The (031) surface of Y2ZrPd3Al3 (Amm2) was studied in r2SCAN+rVV10, where its specific surface energy equals 1.71 J m-2.
The (001) facet of GeSc5Te4 (I4/m, tetragonal) was studied in DFT-r2SCAN, where its specific surface energy equals 0.44 J m-2.